vdW-DF2 gives MoLiPO (space group Pmma) (-1.2% biaxial strain in the (100) plane) a DOS within ~0.2 eV of EF of 0.650 states/eV per atom.
LAK predicts that Sc2GeTe (space group P3m1) has a DOS within ~0.2 eV of EF of 0.439 states/eV per atom.
DFT-r2SCAN gives Ga5InPd4 (space group Cm) (+6.75% shear strain between [010] and [100]) a DOS within ~0.2 eV of EF of 0.263 states/eV per atom, a ΔE vs. the undeformed cell of 10.35 meV/atom and a stress in shear of 2.885 GPa.
DFT-r2SCAN gives Ge3Pb5 (space group Fmm2) a DOS within ~0.2 eV of EF of 0.217 states/eV per atom.
DFT-r2SCAN predicts that CoPt2AuGe2 (space group P-6m2) has a DOS within ~0.2 eV of EF of 0.623 states/eV per atom, a C11 of 167.5 GPa, a C12 of 241.3 GPa, a C13 of 148.5 GPa, a C33 of 213.8 GPa and a C44 of 6.49 GPa.
DFT-PBEsol gives Al4Cu2Ir (space group Cmmm) a DOS within ~0.2 eV of EF of 0.245 states/eV per atom, a Hill shear modulus of 90.50 GPa, a polycrystalline Young's modulus (Hill) of 225.3 GPa, an isotropic Poisson ratio (VRH) of 0.245, a polycrystalline longitudinal sound velocity of 6.139 km s⁻¹ and a polycrystalline transverse sound velocity of 3.569 km s⁻¹.
DFT-PBEsol gives Pd2NiLa3Mg3 (space group P-62m) (+2% biaxial strain in the (10-10) plane, other dimensions held) a DOS within ~0.2 eV of EF of 0.785 states/eV per atom, a ΔE vs. the undeformed cell of 7.845 meV/atom and an average in-plane stress (tensile positive) of 2.642 GPa.
DFT-r2SCAN gives Ni4Pt3Co (space group C2/m) a DOS within ~0.2 eV of EF of 0.772 states/eV per atom, a near-EF spin polarization of -61.06 % and a largest local spin magnetic moment μ_spin of 2.075 μ_B.
DFT-r2SCAN predicts that TiAuAg (space group I4mm) (on the lattice of ScAuAg) has a DOS within ~0.2 eV of EF of 0.560 states/eV per atom, an average Fermi velocity of 3.275 10⁵ m/s, a near-EF spin polarization of 37.77 %, a C11 of 89.62 GPa, a C12 of 97.79 GPa and a C13 of 58.88 GPa.
TASK gives Pd4NiPt5 (space group P4/mmm) (on the lattice of Pt5NiCu4) a DOS within ~0.2 eV of EF of 1.189 states/eV per atom, a near-EF spin polarization of -16.45 % and a largest local spin magnetic moment μ_spin of 0.924 μ_B.
DFT-PBEsol predicts that Pd2CoTi2Si4 (space group P-3m1) (+1.6% uniaxial strain along [11-20], other dimensions held) has a DOS within ~0.2 eV of EF of 0.600 states/eV per atom, a ΔE vs. the undeformed cell of 2.416 meV/atom and a uniaxial stress (tension positive) of 3.689 GPa.
HISS gives GaCoMoC (space group P-3m1) a DOS within ~0.2 eV of EF of 0.277 states/eV per atom.